First-principles data

## Ti2Co3Al (space group Cmmm, No. 65), (100) face, slab thickness = 6.2 Å
r2SCAN+rVV10 results
remark: doubtful
WF: 4.6 eV

## SrPtIn, thin (001)-oriented layer, around 14 Å in thickness, indices relative to the ordered structure's axes, outermost Pt exchanged for Cu
HISS results
WF: 3.4 eV

## Ta3W2Mo3 (space group Immm, No. 71), (010) face, slab thickness = 9.0 Å
PBEsol results
WF: 4.7 eV

## TiVMoCo (space group P4mm, No. 99), (110) face, slab thickness = 8.5 Å
HSE06 results
WF: 4.5 eV

## Zr2PdGa (space group P4/mmm, No. 123), (110) face, slab thickness = 6.4 Å
HSE06 results
WF: 4.0 eV

## SrPdCuGe2 (space group I-4m2, No. 119), (100) face, slab thickness = 6.5 Å
HSE12 results
WF: 3.6 eV

## SrCuZnGe2 (space group P4/nmm), (100) surface, 8.6 Å film
HSE03 results
WF: 3.8 eV

## LaYInGa, (110) film, about 8 Å thick, with Pb for the outermost In
PBEsol results
WF: 3.7 eV

## vanadium (V) (space group Im-3m, No. 229), (11-20) face, slab thickness = 10.7 Å
r²SCAN results
WF: 4.9 eV
experimental value: V (Im-3m): work function 4.12 eV (thermionic)

## Pt5Cu7 (space group C2/m, No. 12), (010) face, slab thickness = 8.1 Å
PBEsol results
WF: 4.8 eV

## La2Ir, thin (10-10)-oriented layer, thickness ~11 Å, Lu replacing the outermost La atoms
PBEsol results
WF: 3.1 eV

## TaAsTe (space group Immm), (001) surface, 6.4 Å film
BLYP results
WF: 4.5 eV